Q: What does rev-vdW-DF2 give for 1/2 Nb2Cl10(s) → NbCl5(g) (crystalline molecular solid, C2/m symmetry, primitive-cell Z = 3) (remark: this method missed its lab check on differences between like compounds)?
A: The change in zero-point vibrational energy (ZPVE) upon sublimation is -2.4 kJ mol⁻¹.

Task: estimate the rev-vdW-DF2 result for the transfer of HfCl4 from the crystal to the gas phase (polymeric chains, space group P2/c, 2 formula units in the primitive cell) (remark: this method missed its lab check on differences between like compounds).
Answer: change in zero-point vibrational energy (ZPVE) upon sublimation -2.9 kJ mol⁻¹

Task: estimate the rev-vdW-DF2 result for solid-state TiCl4 (crystalline molecular solid, P21/c symmetry, primitive-cell Z = 4) (remark: this method missed its lab check on differences between like compounds).
Answer: change in zero-point vibrational energy (ZPVE) upon sublimation -1.7 kJ mol⁻¹

Q: What does rev-vdW-DF2 give for the sublimation 1/2 Al2(C2H7N2)2(Me)4(s) → AlC4H13N2(g) (C2H7N2 has SMILES CN(C)[NH-]) (molecular solid of P-1 symmetry, primitive cell containing 1 formula unit, packing assumed from the corresponding gallium compound) (remark: this method missed its lab check on differences between like compounds)?
A: The change in zero-point vibrational energy (ZPVE) upon sublimation is -7.7 kJ mol⁻¹.

Task: estimate the rev-vdW-DF2 result for solid Ga(C9H11F6N2O)(Me)2 (C9H11F6N2O has SMILES CN(C)CCN=C(C=C([O-])C(F)(F)F)C(F)(F)F) (hypothetical molecular crystal isostructural with the In analogue, space group P21/c, 4 f.u. per primitive cell, ordered approximation to a disordered crystal) (remark: this method missed its lab check on differences between like compounds).
Answer: change in zero-point vibrational energy (ZPVE) upon sublimation -4.5 kJ mol⁻¹

Task: estimate the rev-vdW-DF2 result for the sublimation 1/2 Ti2(C6H15NSi)2(NMe2)4(s) → TiC10H27N3Si(g) (C6H15NSi has SMILES CC[Si]([N-2])(CC)CC) (crystalline molecular solid, P21/c symmetry, primitive-cell Z = 2) (remark: this method missed its lab check on differences between like compounds).
Answer: change in zero-point vibrational energy (ZPVE) upon sublimation -4.2 kJ mol⁻¹

Q: What does rev-vdW-DF2 give for solid Zn(C8H16NS2)2 (C8H16NS2 has SMILES CCCN(C(=S)[S-])C(C)CC) (ordered model of a disordered molecular solid, P21/c symmetry, primitive-cell Z = 4) (remark: this method missed its lab check on differences between like compounds)?
A: The change in zero-point vibrational energy (ZPVE) upon sublimation is -4.2 kJ mol⁻¹.

Task: estimate the rev-vdW-DF2 result for the sublimation 1/2 Os2(C5HF6N2)2(CO)6(s) → OsC8F6HN2O3(g) (C5HF6N2 has SMILES FC(F)(F)c1cc(C(F)(F)F)[n-]n1) (crystalline molecular solid, P-421m symmetry, primitive-cell Z = 2) (remark: this method missed its lab check on differences between like compounds).
Answer: change in zero-point vibrational energy (ZPVE) upon sublimation -8.8 kJ mol⁻¹

Task: estimate the rev-vdW-DF2 result for the sublimation 1/2 Cu2(C10H17N2)2(s) → CuC10H17N2(g) (C10H17N2 has SMILES CC1(C)CC2CC(C)(C)[N-]C2=N1) (molecular crystal, space group Pbca, Z = 4) (remark: this method missed its lab check on differences between like compounds).
Answer: change in zero-point vibrational energy (ZPVE) upon sublimation -6.3 kJ mol⁻¹

Q: What does rev-vdW-DF2 give for the sublimation Cu2(C11H23N2O)2(s) → Cu2(C11H23N2O)2(g) (C11H23N2O has SMILES CC(C)N=C([N-]C(C)C)OC(C)(C)C) (molecular crystal, space group Pbca, Z = 4) (remark: this method missed its lab check on differences between like compounds)?
A: The change in zero-point vibrational energy (ZPVE) upon sublimation is -4.9 kJ mol⁻¹.

Q: What does rev-vdW-DF2 give for solid Ru(C9H12)(C10H8) (C9H12 has SMILES C1=CC2CC=CC(C1)C2, C10H8 has SMILES c1ccc2ccccc2c1) (molecular crystal, space group P-1, 2 formula units per primitive cell) (remark: this method missed its lab check on differences between like compounds)?
A: The change in zero-point vibrational energy (ZPVE) upon sublimation is -2.7 kJ mol⁻¹.

Q: What does rev-vdW-DF2 give for the reaction 2 CrO2F2(s) = Cr2F4O4(g) (layered solid with P21/c symmetry and 4 formula units per primitive unit cell) (remark: this method missed its lab check on differences between like compounds; the volume may be wrong, to judge by measurements; the crystal's bond lengths may be wrong, to judge by measurements)?
A: The change in zero-point vibrational energy (ZPVE) upon sublimation is -2.3 kJ mol⁻¹.

Task: estimate the rev-vdW-DF2 result for solid Sn(OCH2tBu)2 (molecules joined by long bonds, space group P1, 2 formula units per primitive cell) (remark: this method missed its lab check on differences between like compounds).
Answer: change in zero-point vibrational energy (ZPVE) upon sublimation -3.6 kJ mol⁻¹

Q: What does rev-vdW-DF2 give for 1/2 W2Cl10(s) → WCl5(g) (molecular solid of P-1 symmetry, primitive cell containing 1 formula unit, packing assumed from the corresponding molybdenum compound) (remark: this method missed its lab check on differences between like compounds; the crystal's electronic state is unsure)?
A: The change in zero-point vibrational energy (ZPVE) upon sublimation is -3.0 kJ mol⁻¹.

Task: estimate the rev-vdW-DF2 result for solid Sn(C6H11S)4 (C6H11S has SMILES [S-]C1CCCCC1) (crystalline molecular solid, P42/n symmetry, primitive-cell Z = 2) (remark: this method missed its lab check on differences between like compounds).
Answer: change in zero-point vibrational energy (ZPVE) upon sublimation -1.6 kJ mol⁻¹

Q: What does rev-vdW-DF2 give for solid Mo(C2HF2N)(CO)5 (C2HF2N has SMILES [C-]#[N+]C(F)F) (molecular solid, P-1, 2 f.u. per primitive cell, assumed isostructural with the chromium analogue) (remark: this method missed its lab check on differences between like compounds)?
A: The change in zero-point vibrational energy (ZPVE) upon sublimation is -4.6 kJ mol⁻¹.

Task: estimate the rev-vdW-DF2 result for 1/2 Mo2Cl10(s) → MoCl5(g) (crystalline molecular solid, C2/m symmetry, primitive-cell Z = 3) (remark: this method missed its lab check on differences between like compounds; the crystal's electronic state is unsure).
Answer: change in zero-point vibrational energy (ZPVE) upon sublimation -2.7 kJ mol⁻¹

Q: What does rev-vdW-DF2 give for solid Ru(C6H8)(C6H6) (C6H8 has SMILES C1=CCCC=C1) (molecular crystal, space group P212121, 4 formula units per primitive cell) (remark: this method missed its lab check on differences between like compounds)?
A: The change in zero-point vibrational energy (ZPVE) upon sublimation is -3.6 kJ mol⁻¹.

Task: estimate the rev-vdW-DF2 result for the sublimation Os3(CO)12(s) → Os3(CO)12(g) (molecular crystal, space group P21/c, 4 formula units per primitive cell) (remark: this method missed its lab check on differences between like compounds).
Answer: change in zero-point vibrational energy (ZPVE) upon sublimation -5.8 kJ mol⁻¹

Task: estimate the rev-vdW-DF2 result for solid Al(C2H6Te)Br3 (C2H6Te has SMILES C[Te]C) (molecular crystal, space group Pbcm, 4 formula units per primitive cell) (remark: this method missed its lab check on differences between like compounds).
Answer: change in zero-point vibrational energy (ZPVE) upon sublimation -2.7 kJ mol⁻¹

Task: estimate the rev-vdW-DF2 result for the sublimation Zn2(C8H18NO)2(Et)2(s) → Zn2(C8H18NO)2(Et)2(g) (C8H18NO has SMILES CC(CC(C)(C)[O-])N(C)C) (P-1 molecular crystal with 1 formula unit in the primitive unit cell) (remark: this method missed its lab check on differences between like compounds).
Answer: change in zero-point vibrational energy (ZPVE) upon sublimation -3.0 kJ mol⁻¹

Q: What does rev-vdW-DF2 give for the sublimation Zn4(OCH2tBu)4(Et)4(s) → Zn4(OCH2tBu)4(Et)4(g) (molecular crystal, space group P42/n, 2 formula units per primitive cell) (remark: this method missed its lab check on differences between like compounds)?
A: The change in zero-point vibrational energy (ZPVE) upon sublimation is -1.3 kJ mol⁻¹.

Q: What does rev-vdW-DF2 give for solid Sn(dmae)2 (molecular crystal, space group Aea2, 2 formula units per primitive cell) (remark: this method missed its lab check on differences between like compounds)?
A: The change in zero-point vibrational energy (ZPVE) upon sublimation is -2.1 kJ mol⁻¹.

Task: estimate the rev-vdW-DF2 result for solid Ga(dmae)2Cl (molecular crystal, space group Pna21, 4 formula units per primitive cell, an ordered model of a disordered crystal) (remark: this method missed its lab check on differences between like compounds).
Answer: change in zero-point vibrational energy (ZPVE) upon sublimation -3.5 kJ mol⁻¹